DFT results

180° ferroelectric domain wall parallel to (010) in the polar orthorhombic (Pca2_1) phase of ZrO₂, with the tetragonal pattern reversed and the polar layers shifted by half a cell, strained across the polar axis by +3% along a and 0% along b by r2SCAN+rVV10 (remark: not checked against measurements) → wall energy 286.2 mJ/m², barrier for the whole wall to move one step (with oxygen staying in its cation tetrahedron) 333.6 mJ/m², change in polarization across the wall (with oxygen staying in its cation tetrahedron) 93.2 μC/cm², expansion across the wall 5 pm
180° ferroelectric domain wall parallel to (010) in the polar orthorhombic (Pca2_1) phase of HfO₂, with the tetragonal pattern reversed and the polar layers in register, which is locally Pbca, strained across the polar axis by 0% along a and -1.5% along b by LDA on r2SCAN+rVV10 geometries (remark: not checked against measurements) → wall energy -57.8 mJ/m², barrier for the whole wall to move one step (with oxygen crossing the cation plane) 226.9 mJ/m²
180° ferroelectric domain wall parallel to (100) in the polar orthorhombic (Pca2_1) phase of Hf₀.₅Zr₀.₅O₂, with the tetragonal pattern kept and the polar layers shifted by half a cell, cations ordered in planes that alternate along c, at -2% biaxial strain across the polar axis by r2SCAN+rVV10 (remark: not checked against measurements) → wall energy 528.6 mJ/m², barrier for the whole wall to move one step (with oxygen staying in its cation tetrahedron) 7.1 mJ/m², field that removes the barrier for the whole wall to move at 0 K (with oxygen staying in its cation tetrahedron) 0.67 MV/cm, change in polarization across the wall (with oxygen staying in its cation tetrahedron) 120.7 μC/cm², expansion across the wall -1 pm
the 180° domain wall on (10-10) in wurtzite ZnO, the zigzag inversion boundary IDB*, at +3% biaxial strain across the polar axis by r²SCAN (remark: not checked against measurements) → wall energy 133.3 mJ/m², barrier for the whole wall to move one step 145.0 mJ/m², change in polarization across the wall 144.0 μC/cm²
(314̄0) 180° domain wall in wurtzite GaN, IDB*, kink density 1 per 3.5 cells, wall displacement via kink migration, ε_xx = ε_yy = +2% with z along the polar axis by HSE06 on r2SCAN+rVV10 geometries (remark: not checked against measurements) → wall energy 306.9 mJ/m², barrier for the whole wall to move one step 132.5 mJ/m²